According to GGA-PBE, In₄Sb₃As (P-43m) has an InAs–InSb mixing energy (F-43m endmembers as reference) of 14.92 meV per atom.